At the LAK on r2SCAN geometries level, an O atom (bonded to 1 In and 2 Ga; 3.12 Å from the defect) at an O vacancy with one H 3.7 Å away (charge -1; as H on metal; the missing O was bonded to 2 Ga and 1 Zn; the metals nearest to the vacant site are Zn at 1.4 Å, In at 1.9 Å, Zn at 2.3 Å, Ga at 3.0 Å and Zn at 3.3 Å) in amorphous InGaZnO_x (In/Ga/Zn molar ratio 1/1/2) (remark: such values missed their lab check; a learned potential made the glass; metals trap two of the electrons, and in HSE06 such forms are almost never as stable as charge +1) shows an oxygen-17 quadrupolar coupling C_Q of 4.57 MHz. At the r2SCAN+rVV10 level, the reaction Si-CH3 + HBr → Si-Br + CH4 of one molecule with one Si-CH3 bond in Si22C22O33H66 supercell representing low-k OSG (SiCOH) with one terminal methyl per Si (at one 1.85 Å bond picked for a low product, with the attacked Si bonded to 2 O and 2 C, and the leaving C to 3 H and 1 Si at angles of 111°, 111° and 112° to the bond, with the molecule beside it, before it reacts) (remark: the glass is a bond-switching model) shows a Bader charge on the attacked Si atom of 3.04 e, a q_Bader(leaving C) of -0.74 e, a Bader charge on the Br atom of the molecule of -0.16 e and an atoms-in-molecules (AIM) net charge of the transferred hydrogen of 0.18 e. According to transition-state theory on RPBE//r2SCAN+rVV10, the etch step (*Si)SiCl3 + Cl(g) → *Si• + SiCl4(g) (Cl• breaking the last Si-Si back bond; once the site has reacted with 2 Cl2) on Si0.5Ge0.5(100)-(2×1), with one Cl on each dimer atom (at a site where one Si atom starts bonded to Cl at 2.05, Cl at 2.06, Cl at 2.06, Si at 2.46 Å, 1.22 nm² cell) (remark: r2SCAN+rVV10 missed its lab check on barriers; includes the strain of a crowded layer; one random arrangement of the alloy; semilocal DFT tends to lower or remove radicals' barriers) has a base-10 logarithm of the forward rate constant in s⁻¹ at 25 °C, with the adsorbed state as the initial state of 4.3 and a base-10 logarithm of the forward rate constant in s⁻¹ at 250 °C, with the adsorbed state as the initial state of 7.7. At the r2SCAN on r2SCAN+rVV10 geometries level, the reaction Si-CH3 + CH3OH → Si-OCH3 + CH4 of one molecule with one Si-CH3 bond in porous organosilicate glass (SiCOH) with two methyl groups to three Si (modelled as Si27C18O45H54) (lowest found in a search over such bonds) (remark: the same calculation in r2SCAN+rVV10 missed its lab check on reaction energies; the glass is a bond-switching model) shows an energy of reaction (referenced to the free gas and pristine glass, with the byproduct desorbed to the gas phase, negative when favorable) of -1.23 eV.